DFT results

When Ta2Fe4GaAl (R-3m) is calculated with HSE06, the calculated bandgap energy is 1.78 eV.